## interstitial H in amorphous In-Sn-Zn oxide (In:Sn:Zn = 3:1:2), mean over sites
DFT-HSE06 results
remark: a learned potential made the glass; probably too shallow; leaves out levels buried in the valence band, so may be too shallow
Kohn-Sham eigenvalue of the occupied H state minus E_CBM (q = -1): -1.68 eV